DFT results

sodium lithium tin fluoride NaLiSnF₆ (P312) | DFT (r2SCAN) | formation energy from the elements -2.96 eV/atom
Ir₂Co₂PtAl₅ intermetallic (C2/m) | PET-OMat-S (machine-learned potential) | formation energy from the elements -0.79 eV/atom
Sr₂AuAl intermetallic (R3m) | r2SCAN+rVV10 (remark: doubtful: it includes the strain energy of another functional's geometry) | formation energy from the elements -0.50 eV/atom
Ag₈Pb intermetallic (I4/mmm) | BEEF-vdW | formation energy from the elements 0.03 eV/atom
ordered In₀.₄Ga₀.₆Sb (Cm) | DFT (r2SCAN) | formation energy from the elements -0.22 eV/atom
MoNi₂Ag intermetallic (P4/mmm) | RPA@r2SCAN | formation energy from the elements 0.12 eV/atom
MgInCoCl6 (P312) | MACE-MPA-0 (machine-learned potential) | formation energy from the elements -1.18 eV/atom
LaPd₄Ag intermetallic (F4̄3m) | DFT (LDA) | formation energy from the elements -0.52 eV/atom
strontium ruthenium selenide SrRu₂Se₆ (P3̄1m) | LAK | formation energy from the elements -0.55 eV/atom
Sb2Ga3P4As (R3m) | DFT (r2SCAN) | formation energy from the elements -0.13 eV/atom
CoPtPd2Si5 (P3m1) | PET-OMat-S (machine-learned potential) | formation energy from the elements -0.32 eV/atom
TaMoCN (R-3m) | TPSS (remark: doubtful: it includes the strain energy of another functional's geometry) | formation energy from the elements -0.45 eV/atom
Cd2Cu2PAs (P-6m2) | DFT (LDA) | formation energy from the elements 0.09 eV/atom
FePt₃Co₁₂ intermetallic (P4/mmm) | DFT-PBEsol | formation energy from the elements -0.02 eV/atom
mercury beryllium selenide Hg₂Be₃Se₅ (R3m) | SCAN+rVV10 (remark: doubtful: it includes the strain energy of another functional's geometry) | formation energy from the elements -0.51 eV/atom
OsS₂Br₁₂ (C2/m) | DFT (LDA) (remark: doubtful: it includes the strain energy of another functional's geometry) | formation energy from the elements -0.39 eV/atom